Computed values

compound; system; functional; remark; result
interstitial H near the interface of Si3N4 on GaN(1-100); 1.3 Å into the amorphous Si3N4 from interface 2, bonded to 1 N at charge +1, bonded to 1 Si at charge -1; HISS; "one site in one model; one charge is only metastable; its depth differs with its charge; the same calculation in HSE06 missed its lab check"; transition level above valence band of GaN (+1/-1) 4.24 eV
substitutional N on the O site near the interface of Al2O3 on GaN(0001); 0.8 Å into the amorphous Al2O3 from interface 1, the Ga face, (0001), of GaN against Al2O3, at a site bonded to 2 Al + 1 Ga; HSE06 hybrid DFT; "one site in one model; this method missed its lab check"; "transition level above valence band of GaN (+1/0) 1.01 eV; transition level below conduction band of GaN (+1/0) 2.20 eV; transition level above valence band of amorphous Al2O3 (+1/0) 1.52 eV; transition level below conduction band of amorphous Al2O3 (+1/0) 3.92 eV; transition level above valence band of GaN (0/-1) 1.30 eV; transition level below conduction band of GaN (0/-1) 1.91 eV"
O vacancy near the interface of SiO2 on polar GaN surfaces; 1.2 Å into the amorphous SiO2 from interface 1, the Ga face, (0001), of GaN against SiO2; HISS; "one site in one model; a metastable level in HSE06; the same calculation in HSE06 missed its lab check"; "transition level above valence band of GaN (+2/+1) 3.07 eV; transition level above valence band of GaN (+1/0) 2.73 eV"
O vacancy with 2 N in place of 2 O beside it near the interface of Al2SiO5 on GaN(0001); 0.8 Å into the amorphous Al2SiO5 from interface 1, the Ga face, (0001), of GaN against Al2SiO5; HISS; "one site in one model; includes a wider rearrangement of the stack; its depth differs with its charge; the same calculation in HSE06 missed its lab check"; "transition level above valence band of GaN (0/-1) 3.22 eV; transition level above valence band of GaN (-1/-2) 3.48 eV"